* P substituting for Ru at the Σ3 (112)[1$\bar{1}$0] symmetric tilt grain boundary in CsCl-type RuAl, 1.15 solute atoms per nm²: RPBE (remark: not checked against measurements) segregation energy from the same sort of site in bulk RuAl (negative if bound) (most stable site) -0.90 eV